| crystal | symmetry | system | theory | result |
|---|---|---|---|---|
| AlB₃As₄ | Imm2 | - | PBE+D3(BJ) | density 3.859 g/cm³; mean distance to the nearest neighbour 2.011 Å; lattice constant a 3.514 Å; lattice constant b 14.02 Å; lattice constant c 6.274 Å; mean distance from the As site to its first shell of neighbours 2.014 Å |
| rocksalt ZrN | Fm-3m | +1.5% biaxial strain in the (110) plane | PBEsol | density of states within about 0.2 eV of the Fermi level 0.333 states/eV per atom; mean Fermi velocity 10.02 10⁵ m/s; energy relative to the unstrained cell 8.526 meV/atom; mean in-plane stress, positive in tension 7.418 GPa |
| GeSSe | P3m1 | - | LDA | lowest optical phonon at the zone centre (negative if imaginary) 147.2 cm⁻¹ |
| Be2NiCo | Fm-3m | - | PBEsol | density 6.636 g/cm³; mean distance to the nearest neighbour 2.226 Å; lattice constant a 5.140 Å; mean distance from the Ni site to its 8 nearest neighbours 2.226 Å |